Calculated properties

Task: estimate the hybrid DFT (HSE06) result for C15H11ClO4 (P21).
Answer: calculated minimum vertical gap between the valence and conduction bands 3.74 eV and calculated E_g (with SOC) 3.74 eV

Task: estimate the DFT (r2SCAN) result for Sc2HfAu3 (Cmmm).
Answer: plasma energy ħω_p 5.11 eV, square root of the mean-square Fermi velocity 5.02 ×10⁵ m/s, product of electrical resistivity ρ and carrier mean free path λ 9.93 ×10⁻¹⁶ Ω m², smallest principal plasma frequency 4.90 eV, maximum plasma frequency 5.46 eV and ρλ product along the best axis 8.96 ×10⁻¹⁶ Ω m²

Q: What does DFT (r2SCAN) give for IrPtSn2 (Pmma)?
A: The real part of the dielectric function at 633 nm is -6.0 and the ε_2 at 633 nm is 14.

Task: estimate the DFT (r2SCAN) result for Y2Co2Te (P63/mmc).
Answer: Fermi-level density of states 0.36 per eV per atom

Q: What does r²SCAN+rVV10 give for C7H12N6 (P-1)?
A: The calculated band gap E_g is 2.64 eV.

Task: estimate the r²SCAN+rVV10 result for C10H10BaO8S2 (C2/c).
Answer: mean atomic volume 10.3 Å³ per atom

Task: estimate the r²SCAN+rVV10 result for Ti2TeS6 (C2/m).
Answer: formation energy per atom -0.97 eV per atom

Task: estimate the DFT (r2SCAN) result for Ta4GaAl (P4/mcc).
Answer: bulk resistivity times mean free path along the axis where the product is largest 21.3 ×10⁻¹⁶ Ω m²

Task: estimate the r²SCAN shifted to the HSE06 gap result for Rb3Dy2TmO6 (C2/m) (remark: 4f levels left out).
Answer: optical absorption edge at 1 μm⁻¹ (direct transitions only) 5.28 eV, calculated E_onset − E_g 0.18 eV, optical absorption edge at 10 μm⁻¹ (direct transitions only) 5.58 eV, direct optical absorption coefficient α at λ = 589 nm 0.00 per μm and limiting efficiency of a 0.5-micrometre-thick solar cell based on the direct absorption spectrum 0.0 %

Q: What does DFT (r2SCAN) give for La3CS2 (Fddd)?
A: The plasma energy ħω_p is 3.16 eV, the square root of the mean-square Fermi velocity is 5.61 ×10⁵ m/s, the product of electrical resistivity ρ and carrier mean free path λ is 28.8 ×10⁻¹⁶ Ω m², the smallest principal plasma frequency is 2.86 eV, the maximum plasma frequency is 3.36 eV and the ρλ product along the best axis is 26.0 ×10⁻¹⁶ Ω m².

Q: What does r²SCAN+rVV10 give for NbOI2Br (C2)?
A: The E_hull is 2 meV per atom, the cohesive energy per atom is 4.13 eV per atom, the density is 4.94 g/cm³ and the heat of formation with spin-orbit effects included is -1.323 eV per atom.

Task: estimate the DFT (r2SCAN) result for UWC2 (Pnma).
Answer: magnitude of the U spin magnetic moment with spin-orbit coupling 0.79 μ_B